Formula	Symmetry	Case	Theory	Remark	Total magnetic moment change ΔM upon vacancy formation [Bohr magnetons]
monoclinic BiO₃Sc	-	v_O× defect	DFT (r2SCAN)	-	0.00
strontium aluminum oxide (Sr₂Al₃O₆)	I4̄3m	v_Sr× defect	DFT (r2SCAN)	unsure	0.00
AsBa₈Bi₃Se₂	P1	v_Se× defect	DFT (r2SCAN)	-	0.00
As₉Ca₁₁Cd₁₀LaSe₉	Cm	v_Se× defect	r²SCAN+rVV10	-	0.00
copper palladium vanadium oxide (CuPdVO₆)	P4₂nm	Va_O× defect	DFT (r2SCAN)	-	0.00
O₂₀PbSi₉	I4̄	v_O× defect	DFT (r2SCAN)	-	0.00
CN₃Ti₄	Pm3̄m	v_N× defect	DFT (r2SCAN)	-	0.00
yttrium magnesium oxide (YMgO)	Cmce	v_Mg× defect	DFT (r2SCAN)	-	0.00
barium iron oxide (Ba₃Fe₂O₇)	I4/mmm	v_O× defect	r²SCAN+U	-	2
Ru₂S₃Te	R3	v_Te× defect	r²SCAN+rVV10	-	0.00
potassium copper telluride (K₃CuTe₂)	R3̄c	v_Cu× defect	r²SCAN+rVV10	-	1
lanthanum aluminum nitride (LaAl₂N₃)	Cmc2₁	v_N× defect	DFT-PBEsol	-	0.00
zinc molybdenum oxide (ZnMo₂O₇)	P2₁/c	v_O× defect	DFT (r2SCAN)	-	0.00
sodium lead bismuth sulfide (NaPb₂BiS₄)	P2/m	v_Pb× defect	r²SCAN+rVV10	-	0.00
strontium lead sulfide (SrPb₂S₃)	Immm	v_S× defect	r²SCAN+rVV10	-	0.00
hafnium niobium nitride (HfNbN₂)	R3̄m	v_N× defect	DFT-PBEsol	-	0.00
Al₄AsSb₃	P6₃mc	v_Al× defect	r²SCAN+rVV10	-	1.22
calcium gadolinium yttrium nitride (CaGd₅Y₂N₈)	I4/mmm	v_N× defect	DFT (r2SCAN)	-	2.99
hafnium vanadium aluminum carbide (HfVAlC)	P6₃mc	Va_C× defect	DFT-PBEsol	-	0.00
AgScTe2	P3m1	neutral Ag vacancy	r²SCAN+rVV10	-	0.00
Nd2Ir2O7	Fd-3m	neutral O vacancy	DFT (r2SCAN)	4f moments left out	0.62
rubidium gallium hydride (RbGaH₃)	P2₁/c	v_Ga× defect	r²SCANh	-	1
As₂Ba₁₀Se₇	P2₁/c	v_Se× defect	DFT (r2SCAN)	-	0.03
strontium bismuth telluride (Sr₅Bi₂Te₂)	R3̄m	v_Te× defect	r²SCAN+rVV10	-	0.00
HgCd3O4	Cmmm	neutral Cd vacancy	DFT (r2SCAN)	-	0.00
normal spinel Mg₂O₄Ti	-	v_O× defect	DFT (r2SCAN)	-	0.00
silver mercury indium sulfide (AgHg₂InS₄)	Cm	v_Ag× defect	r²SCAN+rVV10	-	0.00
Ra₃SeSi₃Sn	Cm	v_Se× defect	r²SCAN+rVV10	-	0.00
titanium ruthenium germanide (Ti₈Ru₁₃Ge₇)	Cm	v_Ti× defect	DFT (r2SCAN)	-	3
intermetallic Zr₈Co₇Bi₈	Pm	v_Zr× defect	DFT (r2SCAN)	-	0.00
bismuth magnesium telluride (Bi₂MgTe₄)	R3̄m	v_Mg× defect	r²SCAN+rVV10	-	0.00
magnesium hafnium nitride (Mg₃Hf₄N₈)	R3̄m	v_N× defect	DFT (r2SCAN)	-	1.21